Na4Se4Sn(101) surface in P-421c, 10.8-Å-thick slab
functional: PBEsol+D3(BJ)
CBM depth below vacuum: 2.98 eV

Mo2Se3Te in Pm, neutral Se-site vacancy (site 1 of 3), 24 atoms per supercell
functional: LDA
D(E) averaged from about 0.4 eV below to about 0.4 eV above EF: 0.409 states/eV per atom

T1-Mo5Si3, Si-site Ge (next to 8 Mo and 2 Si), 1 of 18 replaced
functional: LDA
remark: doubtful: it includes the strain energy of another functional's geometry
substitution energy: 0.95 eV

GaIn7P7Sb in Cm, neutral Ga antisite on the In site (site 4 of 7), relative to the pure elements, supercell of 32 atoms
functional: r²SCAN
formation enthalpy: -0.35 eV

FrAt in Pm-3m, (110) surface, 16.5 Å film
functional: HSE06
surface formation energy: 0.10 J/m^2

L12 AuCu3 in Pm-3m, Cu-site vanadium, 1 of 24 replaced
functional: r²SCAN
remark: doubtful
total spin magnetic moment of the cell: 3.153 μB

Mo4V(0001) surface in R-3m, 4.5-Å-thick slab
functional: r2SCAN+SOC
D(E) averaged from about 0.2 eV below to about 0.2 eV above EF: 1.234 states/eV per atom

PdRb2SSe in Imm2
functional: r2SCAN+rVV10
enthalpy of formation: -1.08 eV/atom

LiTi3O6 in R3, neutral Ti vacancy (site 2 of 3), 40-atom cell
functional: r²SCAN
total spin magnetic moment of the cell: 0.000 μB
largest atomic spin magnetic moment: 0.000 μB

BaGe4Pd4(101) surface in I4/m, 8.3-Å-thick slab
functional: MACE-MPA-0 (machine-learned potential)
surface formation energy: 0.74 J/m^2

Cu3Zn in I4/mmm, Zn-site Cd, 1 of 9 replaced
functional: r²SCAN
substitution energy: 0.69 eV

Sb8Te3 in R-3m, Sb-site Nb (site 2 of 4), doped with 12.5% niobium
functional: r2SCAN+D3(BJ)
D(E) averaged from about 0.4 eV below to about 0.4 eV above EF: 0.485 states/eV per atom

AsBr6Fr2Na(110) surface in Fm-3m, 11.7-Å-thick slab
functional: PBEsol
ionization potential: 6.00 eV

As3Ga4In2P3 in P-4m2, neutral P self-interstitial, relative to the pure elements, supercell of 24 atoms
functional: PET-OMat-S (machine-learned potential)
formation enthalpy: 2.54 eV

PdSi2Y3Zn3 in P31m
functional: LDA
D(E) averaged from about 0.4 eV below to about 0.4 eV above EF: 0.436 states/eV per atom

ZrSSe in P2/m, sheet, 1 layer
functional: rVV10
hole effective mass mh* harmonically averaged over directions: 0.194 m0

V(111) surface in Im-3m, 7.7-Å-thick slab
functional: HSE12
remark: doubtful: it includes the strain energy of another functional's geometry
surface formation energy: 2.83 J/m^2
observed: V (bcc, Im-3m): mean surface energy = 2.5 J/m²

Al2SSe2 in I41md
functional: r²SCAN
cell length a: 6.987 Å
c: 11.22 Å

AlAu2Ti(110) surface in Fm-3m, 6.8-Å-thick slab
functional: PBEsol
WF: 4.53 eV

K2HgGeI6 in R3
functional: PBEsol
calculated largest eigenvalue gap in the neighborhood of the Fermi level: 1.471 eV
calculated highest occupied to lowest unoccupied eigenvalue gap: 1.471 eV

LaS2Y(11-20) surface in R-3m, 7.9-Å-thick slab
functional: HSE06
D(E) averaged from about 0.2 eV below to about 0.2 eV above EF: 0.442 states/eV per atom

RuCo5Ni4 in Pm
functional: HISS
D(E) averaged from about 0.4 eV below to about 0.4 eV above EF: 0.219 states/eV per atom
spin polarisation of the electronic states near the Fermi level: -12.88 %
largest atomic spin magnetic moment: 2.212 μB

O3SiZn in Ibam, Si-site Sb, 1 of 12 replaced
functional: MACE-MPA-0 (machine-learned potential)
substitution energy: 5.12 eV

SbSeZr(100) surface in Immm, 5.6-Å-thick slab
functional: LDA
remark: doubtful
D(E) averaged from about 0.2 eV below to about 0.2 eV above EF: 0.432 states/eV per atom